{"compound": "monoclinic ScYbNaS3", "space_group": "C2/m, monoclinic", "system": "start: HSE06", "method": "GW (G₀W₀@HSE06)", "theoretical Eg [eV]": 0.37}
{"compound": "trigonal ZnAg2", "space_group": "P-3m1, trigonal", "system": "ISPIN = 1", "method": "DFT (r2SCAN)", "theoretical Eg [eV]": 0.00}
{"compound": "monoclinic PdCu4O5", "space_group": "C2/c, monoclinic", "method": "hybrid DFT (HSE06)", "theoretical Eg [eV]": 2.82}
{"compound": "Pt9Si", "space_group": "C2/m", "method": "DFT (r2SCAN)", "theoretical Eg [eV]": 0.00}
{"compound": "hexagonal ScYTe3", "space_group": "P6_3/mmc, hexagonal", "method": "r²SCAN+rVV10", "theoretical Eg [eV]": 0.28}
{"compound": "AlVO4", "space_group": "P2/c", "method": "DFT (r2SCAN)", "theoretical Eg [eV]": 1.79}
{"compound": "orthorhombic BiICl2", "space_group": "Cmcm, orthorhombic", "method": "hybrid DFT (HSE06)", "theoretical Eg [eV]": 2.96}
{"compound": "monoclinic Be2Zn2CdTe5", "space_group": "C2, monoclinic", "method": "r²SCAN+rVV10", "theoretical Eg [eV]": 2.31}
{"compound": "trigonal Al3B7O12N2", "space_group": "P3m1, trigonal", "method": "DD-RSH-CAM", "theoretical Eg [eV]": 11.12}
{"compound": "monoclinic KCs5AsI3", "space_group": "P2_1/c, monoclinic", "method": "DFT (r2SCAN)", "theoretical Eg [eV]": 0.36}
{"compound": "monoclinic Y3Gd2SrNaO5Cl6", "space_group": "Cm, monoclinic", "method": "hybrid DFT (HSE06)", "theoretical Eg [eV]": 0.68}
{"compound": "monoclinic Nb2SiO5", "space_group": "C2/c, monoclinic", "method": "DFT (r2SCAN)", "theoretical Eg [eV]": 0.26}
{"compound": "triclinic PdC", "space_group": "P1, triclinic", "method": "r²SCAN+rVV10", "theoretical Eg [eV]": 0.00}
{"compound": "rhombohedral AlGeSe", "space_group": "R-3m, rhombohedral", "method": "DD-r²SCANH with spin-orbit coupling", "theoretical Eg [eV]": 1.57}
{"compound": "YRh", "space_group": "Cmcm", "method": "DFT (r2SCAN)", "theoretical Eg [eV]": 0.00}
{"compound": "orthorhombic Ti2Hf2ScAuSrBa5O18", "space_group": "Imm2, orthorhombic", "method": "DFT (r2SCAN)", "theoretical Eg [eV]": 1.51}
{"compound": "monoclinic VAl2MnSe5", "space_group": "Pm, monoclinic", "method": "hybrid DFT (HSE06)", "theoretical Eg [eV]": 1.48}
{"compound": "GaTi4SbO12", "space_group": "P2/m", "method": "r²SCANh", "theoretical Eg [eV]": 3.47}
{"compound": "cubic Sn8Mn16Nb7Ta", "space_group": "Fm-3m, cubic", "method": "DFT (r2SCAN)", "theoretical Eg [eV]": 0.00}
{"compound": "monoclinic InPtS4", "space_group": "P2/m, monoclinic", "method": "r²SCAN+rVV10", "theoretical Eg [eV]": 0.48}
{"compound": "tetragonal Si3N4", "space_group": "I-42m, tetragonal", "method": "hybrid DFT (HSE06)", "theoretical Eg [eV]": 4.37, "experimental value": "Si3N4 (amorphous): band gap 5.0 eV (stoichiometric)"}
{"compound": "monoclinic InHf", "space_group": "C2/c, monoclinic", "system": "ISPIN = 1", "method": "DFT (r2SCAN)", "theoretical Eg [eV]": 0.00}
{"compound": "cubic Y2O3", "space_group": "Ia-3, cubic", "method": "DD-RSH-CAM with spin-orbit coupling", "theoretical Eg [eV]": 7.05, "experimental value": "band gap 5.6 eV (cubic)"}
{"compound": "TiSnSi", "space_group": "P21/m", "method": "DFT (r2SCAN)", "theoretical Eg [eV]": 0.00}